DFT results

LaCo2Ge2 (I4/mmm)
functional: PBEsol+DMFT at 600 K with a fixed double counting, paramagnetic
charge gap of the paramagnetic DMFT solution: 0.0 eV
effective mass enhancement from dynamical mean-field theory: 1.69
DMFT Sommerfeld coefficient per mole of formula units: 29.2 mJ/(mol K²)
DMFT instantaneous local magnetic moment: 1.457 Bohr magnetons
long-time local moment from DMFT: 0.40 Bohr magnetons

Cu3MoSe4 (P-43m), double counting: fixed, kelvin: 600
functional: PBEsol+DMFT at 600 K with a fixed double counting, paramagnetic
charge gap of the paramagnetic DMFT solution: 0.0 eV
effective mass enhancement from dynamical mean-field theory: 1.34
DMFT Sommerfeld coefficient per mole of formula units: 24.5 mJ/(mol K²)
largest screened local moment along one axis from paramagnetic DMFT: 0.60 Bohr magnetons
maximum DMFT instantaneous local moment √⟨m_z²⟩: 1.84 Bohr magnetons

tetrapalladium sulfide (Pd4S) (P-421c)
functional: PBEsol+DMFT at 600 K with a fixed double counting, paramagnetic
charge gap of the paramagnetic DMFT solution: 0.0 eV
effective mass enhancement from dynamical mean-field theory: 1.09
DMFT Sommerfeld coefficient per mole of formula units: 6.3 mJ/(mol K²)
maximum DMFT instantaneous local moment √⟨m_z²⟩: 0.71 Bohr magnetons
largest screened local moment along one axis from paramagnetic DMFT: 0.00 Bohr magnetons

NiPtSn2 (P-3m1)
functional: PBEsol+DMFT at 600 K with a fixed double counting, paramagnetic
charge gap of the paramagnetic DMFT solution: 0.0 eV
effective mass enhancement from dynamical mean-field theory: 1.11
DMFT Sommerfeld coefficient per mole of formula units: 4.5 mJ/(mol K²)
maximum DMFT instantaneous local moment √⟨m_z²⟩: 0.97 Bohr magnetons
largest screened local moment along one axis from paramagnetic DMFT: 0.05 Bohr magnetons

Fe3Co4Si (I4/mmm)
functional: PBEsol+DMFT at 600 K with a fixed double counting, paramagnetic
charge gap of the paramagnetic DMFT solution: 0.0 eV
maximum DMFT instantaneous local moment √⟨m_z²⟩: 2.72 Bohr magnetons
largest screened local moment along one axis from paramagnetic DMFT: 2.50 Bohr magnetons

skutterudite-type NiSb3
functional: PBEsol+DMFT at 600 K with a fixed double counting, paramagnetic
charge gap of the paramagnetic DMFT solution: 0.0 eV
effective mass enhancement from dynamical mean-field theory: 1.12
DMFT Sommerfeld coefficient per mole of formula units: 6.7 mJ/(mol K²)
maximum DMFT instantaneous local moment √⟨m_z²⟩: 0.98 Bohr magnetons
largest screened local moment along one axis from paramagnetic DMFT: 0.08 Bohr magnetons

BaNiGe (Pnma)
functional: PBEsol+DMFT at 600 K with a fixed double counting, paramagnetic
charge gap of the paramagnetic DMFT solution: 0.0 eV
effective mass enhancement from dynamical mean-field theory: 1.16
DMFT Sommerfeld coefficient per mole of formula units: 6.2 mJ/(mol K²)
maximum DMFT instantaneous local moment √⟨m_z²⟩: 0.96 Bohr magnetons
largest screened local moment along one axis from paramagnetic DMFT: 0.07 Bohr magnetons

Ti3Mn2In (P4/mmm)
functional: PBEsol+DMFT at 600 K with a fixed double counting, paramagnetic
charge gap of the paramagnetic DMFT solution: 0.0 eV
effective mass enhancement from dynamical mean-field theory: 1.24
DMFT Sommerfeld coefficient per mole of formula units: 10.2 mJ/(mol K²)
maximum DMFT instantaneous local moment √⟨m_z²⟩: 1.85 Bohr magnetons
long-time local moment from DMFT: 0.19 Bohr magnetons

HfCoGa (P-62m)
functional: r²SCAN+DMFT at 600 K with a fixed double counting, paramagnetic
charge gap of the paramagnetic DMFT solution: 0.0 eV
effective mass enhancement from dynamical mean-field theory: 1.24
DMFT Sommerfeld coefficient per mole of formula units: 5.9 mJ/(mol K²)
DMFT instantaneous local magnetic moment: 1.398 Bohr magnetons
long-time local moment from DMFT: 0.22 Bohr magnetons

Fe5Ir (Cmmm)
functional: PBEsol+DMFT at 600 K with a fixed double counting, paramagnetic
charge gap of the paramagnetic DMFT solution: 0.0 eV
maximum DMFT instantaneous local moment √⟨m_z²⟩: 2.58 Bohr magnetons
largest screened local moment along one axis from paramagnetic DMFT: 2.22 Bohr magnetons

Ni3Cu (Pm-3m)
functional: r²SCAN+DMFT at 600 K with a fixed double counting, paramagnetic
charge gap of the paramagnetic DMFT solution: 0.0 eV
largest screened local moment along one axis from paramagnetic DMFT: 0.22 Bohr magnetons

Nb2Co3Ga (P63/mmc)
functional: r²SCAN+DMFT at 600 K with a fixed double counting, paramagnetic
charge gap of the paramagnetic DMFT solution: 0.0 eV
effective mass enhancement from dynamical mean-field theory: 1.36
DMFT Sommerfeld coefficient per mole of formula units: 25.6 mJ/(mol K²)
maximum DMFT instantaneous local moment √⟨m_z²⟩: 1.74 Bohr magnetons
largest screened local moment along one axis from paramagnetic DMFT: 0.28 Bohr magnetons